Calculated properties

1. Pnma SnSe(100) on R-3m LaCuO2(11-20): r2SCAN+rVV10 with HSE06 band edges valence-band edge of SnSe above that of LaCuO<sub>2</sub> 1.21 eV, conduction-band edge of SnSe above that of LaCuO<sub>2</sub> -1.62 eV
2. CdSiAs<sub>2</sub>(110) [I-42d] deposited on MgSiAs<sub>2</sub>(110) [I-42d]: r2SCAN+rVV10 with dielectric-dependent hybrid r2SCAN band edges (remark: not checked against measurements) valence-band edge of CdSiAs<sub>2</sub> above that of MgSiAs<sub>2</sub> 0.46 eV, conduction-band edge of CdSiAs<sub>2</sub> above that of MgSiAs<sub>2</sub> 0.03 eV
3. ScAuSn(110) [F-43m] deposited on Ga<sub>2</sub>AsP(100) [P-4m2] [zincblende (110)]: r2SCAN+rVV10 with HSE06 band edges valence-band edge of ScAuSn above that of Ga<sub>2</sub>AsP 0.96 eV, conduction-band edge of ScAuSn above that of Ga<sub>2</sub>AsP -0.64 eV
4. P-4m2 AlGaAs2(112) [zincblende (110)] on Fd-3m Mg2GeO4(110): r2SCAN+rVV10 with HSE06 band edges valence-band edge of AlGaAs<sub>2</sub> above that of Mg<sub>2</sub>GeO<sub>4</sub> 2.80 eV, conduction-band edge of AlGaAs<sub>2</sub> above that of Mg<sub>2</sub>GeO<sub>4</sub> -0.70 eV
5. C(110) [Fd-3m] deposited on Zn<sub>3</sub>Mo<sub>2</sub>O<sub>9</sub>(001) [P2<sub>1</sub>/m]: r2SCAN+rVV10 with HSE06 band edges valence-band edge of C above that of Zn<sub>3</sub>Mo<sub>2</sub>O<sub>9</sub> 0.48 eV, conduction-band edge of C above that of Zn<sub>3</sub>Mo<sub>2</sub>O<sub>9</sub> 1.38 eV
6. ZnSnP<sub>2</sub>(101) [I-42d] deposited on ZnGeP<sub>2</sub>(101) [I-42d]: r2SCAN+rVV10 with HSE06 band edges (remark: not checked against measurements) valence-band edge of ZnSnP<sub>2</sub> above that of ZnGeP<sub>2</sub> 0.05 eV, conduction-band edge of ZnSnP<sub>2</sub> above that of ZnGeP<sub>2</sub> -0.10 eV
7. InSb(110) [F-43m] deposited on MgB<sub>7</sub>(011) [Imma]: r2SCAN+rVV10 with HSE06 band edges valence-band edge of InSb above that of MgB<sub>7</sub> 0.53 eV, conduction-band edge of InSb above that of MgB<sub>7</sub> -1.54 eV
8. BaMg<sub>2</sub>As<sub>2</sub>(10-11) [P-3m1] deposited on C(111) [Fd-3m]: r2SCAN+rVV10 with HSE06 band edges valence-band edge of BaMg<sub>2</sub>As<sub>2</sub> above that of C 0.38 eV, conduction-band edge of BaMg<sub>2</sub>As<sub>2</sub> above that of C -3.35 eV
9. Ga<sub>2</sub>AsP(100) [P-4m2] [zincblende (110)] deposited on AlInP<sub>2</sub>(100) [P-4m2] [zincblende (110)]: r2SCAN+rVV10 with dielectric-dependent hybrid r2SCAN band edges (remark: not checked against measurements) valence-band edge of Ga<sub>2</sub>AsP above that of AlInP<sub>2</sub> 0.50 eV, conduction-band edge of Ga<sub>2</sub>AsP above that of AlInP<sub>2</sub> -0.03 eV
10. Ga<sub>2</sub>O<sub>3</sub>(100) [C2/m] deposited on AgAlSe<sub>2</sub>(101) [I-42d]: r2SCAN+rVV10 with HSE06 band edges valence-band edge of Ga<sub>2</sub>O<sub>3</sub> above that of AgAlSe<sub>2</sub> -2.67 eV, conduction-band edge of Ga<sub>2</sub>O<sub>3</sub> above that of AgAlSe<sub>2</sub> -0.82 eV
11. GeS(001) [Pnma] deposited on Si<sub>2</sub>N<sub>2</sub>O(110) [Cmc2<sub>1</sub>]: r2SCAN+rVV10 with HSE06 band edges valence-band edge of GeS above that of Si<sub>2</sub>N<sub>2</sub>O 1.83 eV, conduction-band edge of GeS above that of Si<sub>2</sub>N<sub>2</sub>O -3.13 eV
12. Mg<sub>2</sub>Ge(111) [Fm-3m] deposited on Si(111) [Fd-3m]: r2SCAN+rVV10 with HSE06 band edges valence-band edge of Mg<sub>2</sub>Ge above that of Si 0.23 eV, conduction-band edge of Mg<sub>2</sub>Ge above that of Si -0.46 eV
13. I-42d MgGeAs2(110) on I-42d MgGeP2(110): r2SCAN+rVV10 (remark: not checked against measurements) valence-band edge of MgGeAs<sub>2</sub> above that of MgGeP<sub>2</sub> 0.40 eV, conduction-band edge of MgGeAs<sub>2</sub> above that of MgGeP<sub>2</sub> -0.07 eV
14. RbMnF<sub>3</sub>(111) [Pm-3m] deposited on Al<sub>5</sub>C<sub>3</sub>N(0001) [P6<sub>3</sub>/mmc]: r2SCAN+rVV10 with HSE06 band edges valence-band edge of RbMnF<sub>3</sub> above that of Al<sub>5</sub>C<sub>3</sub>N -1.29 eV, conduction-band edge of RbMnF<sub>3</sub> above that of Al<sub>5</sub>C<sub>3</sub>N 1.89 eV
15. Si<sub>3</sub>N<sub>4</sub>(10-10) [P31c] deposited on AgBr(110) [Fm-3m]: r2SCAN+rVV10 with HSE06 band edges valence-band edge of Si<sub>3</sub>N<sub>4</sub> above that of AgBr -0.99 eV, conduction-band edge of Si<sub>3</sub>N<sub>4</sub> above that of AgBr 3.21 eV
16. ZnSiAs<sub>2</sub>(100) [I-42d] deposited on ZnSe(100) [F-43m], lattice match 2: r2SCAN+rVV10 with HSE06 band edges (remark: not checked against measurements) valence-band edge of ZnSiAs<sub>2</sub> above that of ZnSe 0.47 eV, conduction-band edge of ZnSiAs<sub>2</sub> above that of ZnSe -0.17 eV